1. LiIn2SbTe2 (I-4m2), +1.5% (110) biaxial strain: r2SCAN meta-GGA (remark: without LO-TO splitting) top optical phonon 301 cm⁻¹
2. Zn3Pt6CoNi2 (C2/m): r2SCAN meta-GGA (remark: without LO-TO splitting) top optical phonon 235 cm⁻¹
3. MnAlGe (Pnma), on the lattice of MnAlSi: PET-OMat-S (machine-learned potential) (remark: without LO-TO splitting) top optical phonon 478 cm⁻¹
4. W2IrNi (Pmm2), +1.5% axial strain in the [100] direction: r2SCAN meta-GGA (remark: without LO-TO splitting) top optical phonon 227 cm⁻¹
5. CoGe2 (Fm-3m), with the lattice vectors of CoSi2: optB88-vdW (remark: without LO-TO splitting) top optical phonon 296 cm⁻¹
6. Cu2Te (P43212): DFT (PBEsol) (remark: without LO-TO splitting) top optical phonon 230 cm⁻¹
7. ZnLi3 (Pm-3m), with the lattice vectors of ZnAg3: HSEsol (remark: without LO-TO splitting) top optical phonon 413 cm⁻¹
8. Pb4Se2STe (Cm), +2% uniaxial strain along [001]: PET-MAD-S 1.6 (machine-learned potential) (remark: without LO-TO splitting) top optical phonon 170 cm⁻¹
9. CaCAs2 (R-3m): DFT-LDA (remark: without LO-TO splitting) top optical phonon 1122 cm⁻¹
10. W3Te5S (Cm): optB88-vdW (remark: without LO-TO splitting) top optical phonon 347 cm⁻¹
11. Hf2TiSe3S3 (P1), at 6 GPa: rVV10 (remark: without LO-TO splitting) top optical phonon 328 cm⁻¹
12. Rb2CdI3Cl (Immm): DFT (PBEsol) (remark: without LO-TO splitting) top optical phonon 204 cm⁻¹
13. Pb3SnSTe3 (R3m): r2SCAN meta-GGA (remark: without LO-TO splitting) top optical phonon 182 cm⁻¹
14. Cs3LaY2S6 (Cm): PET-OMat-S (machine-learned potential) (remark: without LO-TO splitting) top optical phonon 252 cm⁻¹
15. GaSi5 (P-3m1): PET-MAD-S 1.6 (machine-learned potential) (remark: doubtful: it relaxed to a cell whose proportions differ from the given one's by over 8%; without LO-TO splitting) top optical phonon 314 cm⁻¹
16. VCoSi (F-43m): r2SCAN meta-GGA (remark: without LO-TO splitting) top optical phonon 373 cm⁻¹
17. MoPtCu (P-6m2): DFT (PBEsol) (remark: without LO-TO splitting) top optical phonon 265 cm⁻¹
18. Ba2Rh2Al (R-3m): DFT (PBEsol) (remark: without LO-TO splitting) top optical phonon 314 cm⁻¹
19. Cu4As (I4/m), -1.2% axial strain in the [110] direction: PET-OMAD-S (machine-learned potential) (remark: without LO-TO splitting) top optical phonon 199 cm⁻¹
20. HfV2N (P4/nmm): r2SCAN meta-GGA (remark: without LO-TO splitting) top optical phonon 527 cm⁻¹
21. kesterite Ag2ZnSnTe4, +2.25% (001) biaxial strain: DFT (PBEsol) (remark: without LO-TO splitting) top optical phonon 174 cm⁻¹
22. W2NiAl3 (R-3m), with the lattice vectors of Ta2NiAl3: PET-OMat-S (machine-learned potential) (remark: without LO-TO splitting) top optical phonon 541 cm⁻¹
23. Li2Ga2Se3Te (C2): DFT (PBEsol) (remark: without LO-TO splitting) top optical phonon 343 cm⁻¹
24. LiBiF6 (P312): PET-MAD-S 1.6 (machine-learned potential) (remark: without LO-TO splitting) top optical phonon 545 cm⁻¹